Simulation summary

PbB2GeO6 [R-3], -0.5% biaxial strain in the (0001) plane | DFT (PBE) | strain energy: 0.524 meV per atom | average of the two in-plane principal stresses (tension taken as positive): -1.298 GPa
NaBiO2 [P63/mmc] | DFT (PBEsol) | computed bandgap energy: 0.3 eV